First-principles data

With r2SCAN, we obtain for the (100) facet of AgCuSb in P4/nmm, no. 129 (12.5 Å film) a calculated energy band gap of 0.00 eV.
In experiments on bulk Sc2Se3 (Fddd), the band gap is 2.13 eV. Calculations on the (010) facet of scandium sesquiselenide in P21/m, no. 11 (5.7 Å film) with r2SCAN yield a calculated energy band gap of 1.42 eV.
Calculations on Ta2NiGe in P21/m, no. 11 with HSE12 yield a calculated energy band gap of 0.00 eV.
With r2SCAN+SOC, we obtain for Cr2Pd4AgAu in I4/mmm, no. 139 a calculated energy band gap of 0.00 eV.
With DD-RSH-CAM, we obtain for K3ScF6 in C2/m a calculated energy band gap of 13.25 eV.
Calculations on La7NdRh2Ag6 in Fmm2, no. 42 with HSE06 yield a calculated energy band gap of 0.00 eV.
With N12-SX, we obtain for Ca2Ga2O5 in Ima2 a calculated energy band gap of 4.15 eV.
With r2SCAN, we obtain for ordered Ta1.5Nb2.5N3 in Amm2, no. 38 a calculated energy band gap of 0.00 eV.